At the r2SCAN+D3(BJ) level, TaSSe (P6₃mc) (at p = 1 GPa) shows a cell volume per atom of 20.4 Å^3/atom.